lithium strontium phosphide Li4SrP2 [R-3m] by diffusion Monte Carlo on cohesion (with LDA's fixed nodes) => cohesive energy by diffusion Monte Carlo 3.07 eV per atom
Sr-Ga compound Sr2Ga3 [Cmcm] by DFT-r2SCAN => bulk modulus 39 GPa
Tl2B2Se7 [C2/c] by the Wannier-Mott model (on r2SCAN's masses and permittivity) (remark: by the Wannier-Mott model) => theoretical binding energy of the exciton that the optical gap counts 0.10 eV
Ti-Pt-In compound Ti6PtIn [Pm-3] by DFT-r2SCAN => shear modulus 63 GPa, Young's modulus 164 GPa
copper nickel oxide CuNi9O10 [P-1] by r2SCAN+U => bulk modulus 209 GPa
scandium tantalum carbide ScTaC2 [R-3m] by DFT-r2SCAN => formation energy -0.8 eV/atom
palladium silicide Pd9Si2 [Pnma] by DFT-r2SCAN => bulk modulus 178 GPa
alpha-SnS [Pnma] by r2SCAN+rVV10 => density 5.10 g/cm³, energy above competing phases -87 meV/atom, cohesive energy 3.79 eV/atom; vs expt.: density = 5.22 g/cm³ (herzenbergite), cohesive energy = 682 kJ/mol, or 3.53 eV per atom (heats of formation)